DFT results

At the HSE06-D3//r2SCAN+rVV10 level, a freestanding MoSe2 monolayer with adsorbed HF (coverage 0.66 per nm², intact) (remark: not checked against measurements) shows an adsorption energy E_ads (negative = exothermic) of -0.16 eV.

According to HSE06-D3//r2SCAN+rVV10, RuCp2 adsorbed on amorphous Al2O3 with 7.2 OH per nm² (coverage 0.90 per nm², intact) (remark: not checked against measurements; one small patch, and a learned potential made the glass; the surface is metastable, as it has a lower form) has an adsorption energy E_ads (negative = exothermic) of -0.97 eV.

According to rev-vdW-DF2//r2SCAN+rVV10, CHF3 adsorbed on hydroxylated anatase TiO2(001), with 4.7 terminal OH per nm² (coverage 0.78 per nm², intact) (remark: not checked against measurements; the real surface's reconstruction is left out) has an adsorption energy E_ads (negative = exothermic) of -0.26 eV.

According to r2SCAN+rVV10, Ge(100)-(2×1) with one Cl on each dimer atom and adsorbed TaCl5 (coverage 0.78 per nm², intact) (remark: not checked against measurements) has an adsorption energy E_ads (negative = exothermic) of -0.41 eV.

According to RPBE-D3//r2SCAN+rVV10, CO/a-SiO2 (dried surface, strained exposed Si, 1.4 free OH nm⁻²) (coverage 0.69 per nm², intact) (remark: the same calculation in r2SCAN+rVV10 missed its lab check; one small patch, and a learned potential made the glass; the surface is metastable, as it has a lower form; at best metastable, as a reacted form is lower in r2SCAN+rVV10) has an adsorption energy E_ads (negative = exothermic) of -0.24 eV.

At the RPBE//rev-vdW-DF2 level, SiI3N(C(CH3)(NCH(CH3)2))(CH(CH3)2)* on Co/Si-terminated CoSi2(110) (remark: the same calculation in rev-vdW-DF2 missed its lab check; a lower, chelated state may have been missed) shows an E_ads (negative if bound) of 0.90 eV and a formation energy against CH4(g), NH3(g), SiH4(g), HI(g) and H2(g) of 7.41 eV.

At the RPA+rSE@PBEsol//r2SCAN+rVV10 level, HF adsorbed on a diamond (111) slab with each outermost C capped by one H (coverage 1.14 per nm², intact) (remark: not checked against measurements) shows an adsorption energy E_ads (negative = exothermic) of -0.10 eV.

At the r2SCAN+rVV10//rev-vdW-DF2 level, Al(CH3CH(CH2)CH3)2Cl(ads) on aluminum/scandium-terminated Al3Sc(111) (remark: the same calculation in rev-vdW-DF2 missed its lab check) shows an E_ads (negative if bound) of -1.96 eV and a formation energy (reference phases: Al(s), CH4(g), HCl(g), H2(g)) of 2.66 eV.